Computed values

We ran r²SCAN+rVV10 with HSE06 band edges on Pm-3m ScAl3(100) on R-3m RbDyS2(10-11), fit 3 (remark: this method failed a lab check: a barrier's change between two metals on one substrate; 4f levels left out) and found that its n-type Schottky barrier is 0.285 eV and its p-type Schottky barrier is 2.85 eV.
We ran r²SCAN+rVV10 with HSE06 band edges on Cs2ZrCl6(100) on a Ba3GeO(010) substrate and found that its valence-band offset (Cs2ZrCl6 minus Ba3GeO) is -4.57 eV and its conduction-band offset (Cs2ZrCl6 minus Ba3GeO) is -0.227 eV.
We ran r²SCAN+rVV10 on Fm-3m YN(100) on P4/mbm RbAlF4(001) and found that its separation work is 0.237 J m⁻², its shortest distance across the interface is 3.02 angstrom and its interface dipole Δ is 1.10 eV.
We ran r²SCAN+rVV10 on P42/mnm MnO2(101) on I41/a SrAu2O4(110) and found that its separation work is 2.12 J m⁻², its shortest distance across the interface is 1.85 angstrom and its interface dipole Δ is 1.37 eV.
When the Ta(100)/ThOTe(001) interface is calculated with r²SCAN+rVV10 with HSE06 band edges (remark: this method failed a lab check: a barrier's change between two metals on one substrate), the n-type Schottky barrier is -0.244 eV and the p-type Schottky barrier is 0.785 eV.
We ran r²SCAN+rVV10 with HSE06 band edges on ScAlN2(010) [wurtzite (10-10)] on a Cu2O(110) substrate and found that its valence-band offset (ScAlN2 minus Cu2O) is -0.336 eV and its conduction-band offset (ScAlN2 minus Cu2O) is 1.92 eV.
When Pr2O2Se(0001) on a rhombohedral Al2O3(0001) substrate is calculated with r²SCAN+rVV10 with HSE06 band edges (remark: 4f levels left out), the valence-band offset (Pr2O2Se minus Al2O3) is 2.02 eV and the conduction-band offset (Pr2O2Se minus Al2O3) is -3.17 eV.
When ZrSi2(001) deposited on Cu3NbS4(110) is calculated with r²SCAN+rVV10, the shortest distance across the interface is 2.18 angstrom and the interface dipole Δ is -0.106 eV.
We ran HSE06 with r²SCAN's spin-orbit shift on WS2 on In2Se3-oct and found that its calculated bandgap of In2Se3-oct is 1.50 eV and its calculated bandgap of WS2 is 2.04 eV.
When Nb(100) deposited on triclinic HfZrO4(001) [baddeleyite (001)] is calculated with r²SCAN+rVV10, the shortest distance across the interface is 2.02 angstrom and the interface dipole Δ is -0.198 eV.
When TaS2(0001) deposited on MoSe2(0001) is calculated with r²SCAN+rVV10 (remark: this method failed a lab check: work of separation), the separation work is 0.401 J m⁻².
When tetragonal Nb-V compound Nb2V (I4/mmm, No. 139) is calculated with r2SCAN, the mass per unit volume is 7.82 g/cm^3, the energy relative to the most stable decomposition products is 65 meV atom⁻¹, the cohesive energy of the solid is 5.78 eV/atom and the density of states at the Fermi energy is 1.09 per eV per atom.
When AuPt on amorphous HfO2 is calculated with r²SCAN with HSE06 band edges (remark: a learned potential made the glass; doubtful), the p-type Schottky barrier is 2.80 eV.
When the Al0.25Ga0.75P0.75Sb0.25/Al0.9375Ga0.0625As0.3125P0.6875 heterojunction on a (001) AlAs0.625P0.375 substrate is calculated with HSE06 + spin-orbit coupling, the conduction-band offset (Al0.9375Ga0.0625As0.3125P0.6875 minus Al0.25Ga0.75P0.75Sb0.25) is -0.418 eV, the valence-band offset (Al0.25Ga0.75P0.75Sb0.25 minus Al0.9375Ga0.0625As0.3125P0.6875) is 0.846 eV, the calculated bandgap of Al0.25Ga0.75P0.75Sb0.25 is 1.56 eV and the calculated bandgap of Al0.9375Ga0.0625As0.3125P0.6875 is 1.99 eV.
When P-3m1 CaI2(0001) on R-3m RbLaO2(0001) is calculated with r²SCAN+rVV10, the separation work is 0.163 J m⁻², the shortest distance across the interface is 3.76 angstrom and the interface dipole Δ is 1.21 eV.
When ScAlSi (Cmcm) is calculated with r2SCAN, the shear modulus of elasticity is 73 GPa and the E-modulus is 177 GPa.